First-principles data

Calculations on CH3NCCH2 adsorbed on Si-terminated MnP-type RhSi(011) (axes b < a < c) with detailed balance with unit sticking on r2SCAN+rVV10//rev-vdW-DF2 (remark: the same calculation in rev-vdW-DF2 missed its lab check on binding energies) yield a log10 of the desorption rate constant in s⁻¹ (200 °C) of -7.4, a log10 of the desorption rate constant in s⁻¹ (300 °C) of -2.8 and a log10 of the desorption rate constant in s⁻¹ (400 °C) of 0.4.
Calculations on O-site S (S_O) in bixbyite In2O3 (Ia-3, #206) (net spin 0 μB at charge +4 and 1 μB at charge +3, in a metastable form at charge +4) with DFT (r2SCAN) (remark: the same atoms are lower as another defect; one charge is never the lowest (negative U); one vibration describes it poorly; one charge would lose its carrier to a band; such values missed their lab check) yield an effective phonon energy (charge +4, along the +4/+3 configuration coordinate) of 42 meV and an effective phonon energy (charge +3, along the +4/+3 configuration coordinate) of 23 meV.
Calculations on O interstitial defect in a low-density amorphous InGaZnO4 network (4.75 g cm⁻³) (at a site where it rests at charge 0 as a peroxide ion, with O bonded to Ga at 1.90 Å, Ga at 1.95 Å, and O bonded to Zn at 2.07 Å, In at 2.33 Å) with hybrid DFT (HSE06) (remark: a learned potential made the glass; not checked against measurements, and a related check on crystals missed; a single hole may be bound too weakly; one site in one model) yield a transition level below conduction band (0/-1) of 0.89 eV, a transition level below conduction band (-1/-2) of 1.24 eV, a transition level above valence band (0/-1) of 1.83 eV and a transition level above valence band (-1/-2) of 1.47 eV.
Calculations on the SiF2CH3(a) → SiFCH3(a) + F(a) step on the C49-TiSi2(021) slab terminated by Si (bulk cell with a < c < b) with r2SCAN+rVV10//rev-vdW-DF2 (remark: the same calculation in rev-vdW-DF2 missed its lab check) yield an activation barrier from the adsorbed reactant of 0.91 eV.
With RPBE on r2SCAN geometries, we obtain for substitutional aluminum on an tungsten site in a-Ru46W28N26 (mean over sites) (remark: not checked against measurements; a learned potential made the glass; only 2 sites gave a value) a substitution energy (against bulk Al and bulk W) of -0.44 eV.
With RPBE//rev-vdW-DF2, we obtain for the reaction Ru(cymene)(chd)* + O* → Ru(cyclo[C(C(CH3)2)CHCHC(CH3)CHCH])(chd)* + OH* on Ru(10-11) (chd: 1,3-cyclohexadiene, cymene: p-cymene) (remark: this method puts whole depositions too far uphill) a reaction energy (each species adsorbed separately) of -1.13 eV.
With vdW-DF2, we obtain for AlHMe2 adsorbed on bare NiAl(110) (coverage 1.08 per nm², intact) (remark: partly dissociated, with a bond stretched by over 18%) a shortest bond from adsorbate H to surface Ni of 1.59 Å.
Calculations on the gas-phase dissociation 4-MeOC6H4NH2 → C7H7O (SMILES COc1cc[c]cc1) + NH2 (parent molecule: 4-methoxyaniline) with ωB97M-V//ωB97X-D3(BJ) (remark: not checked against measurements) yield a bond dissociation energy at 0 K of 4.48 eV.
Calculations on the gas-phase reaction N2O → N2 + O with CCSD(T)//PBE0-D3(BJ) (remark: not checked against measurements) yield a reaction enthalpy at 298 K of 154.2 kJ/mol.
With rev-vdW-DF2 with HSE06 band edges, we obtain for Ge-site Se (Se_Ge) in zinc blende GeSi (with the pure elements as reservoirs) (remark: not checked against measurements) a formation energy with Fermi level in mid gap of 1.48 eV and a most stable charge with Fermi level in mid gap of 1 e.
Calculations on the removal of one surface atom as CuCl2(g) on initially bare Cu(110), after adsorbing 16.7 Cl per nm² (0.72 nm² cell) with r2SCAN+rVV10 (remark: not checked against measurements; a rebuilt layer, which a real surface needn't reach; an upper bound) yield a removal energy (at the easiest site found, with any ligands taken from the surface) of 2.62 eV.
Calculations on gaseous BHFCl (name: chlorofluoroborane) with r2SCAN-D4//ωB97X-D3(BJ) (remark: this method's mean absolute error is over its lab check's limit) yield a vertical ionization energy of 12.12 eV.
Calculations on ZrCl2Br⁺ → Br⁺ + ZrCl2 in the gas phase with ωB97M-V//ωB97X-D3(BJ) (remark: not checked against measurements) yield a dissociation energy at 0 K of 8.39 eV.
Calculations on an O atom (bonded to C, and to Si of the surface) of intact adsorbed EtCOOH on dried amorphous SiO2 surface with strained, exposed Si and a free OH density of 1.4 nm⁻² (coverage 0.69 per nm²) with r2SCAN on r2SCAN+rVV10 geometries (remark: one small patch, and a learned potential made the glass; the surface is metastable, as it has a lower form; at best metastable, as a reacted form is lower) yield a Bader charge of O (ground state) of -1.35 e, a Bader charge of O (with the core hole, counting its charge) of -0.77 e and an adsorbate's gain of Bader electrons with the core hole (which overstates the charge transfer) of 0.15.
Calculations on the reaction Zn* + 2 Cl* + THF(g) → Zn vacancy + ZnCl2(THF)(g) at a top Zn atom (originally bonded to 4 Cl) on (100) face of ZnCl2 in the δ phase (1.82 nm² cell) with rev-vdW-DF2//r2SCAN+rVV10 (remark: not checked against measurements) yield an overall reaction energy per atom removed of 1.53 eV.
With optB88-vdW//rev-vdW-DF2, we obtain for SiHCl3(ads) → SiCl3(ads) + H(ads) on MoSi2(112) (tetragonal, Si termination, O precoverage 12.1 nm⁻²) (1.24 nm² cell) (remark: the same calculation in rev-vdW-DF2 missed its lab check on clean surfaces' barriers; the surface itself rearranges; the layer has a lower arrangement that the search missed; may include a further rebuilding of the surface; only an estimate, as no saddle converged) an activation barrier from the adsorbed reactant of 0.95 eV.